clean Ge(111)-2×2 adatom surface, neutral As atom on Ge's site, 1.66 nm² cell; rev-vdW-DF2//r2SCAN+rVV10 (remark: r2SCAN+rVV10 missed its lab check; its electronic state is in doubt); segregation energy from the sixth atomic layer to the top atomic layer (a site that bears an adatom) (negative if favourable): -0.57 eV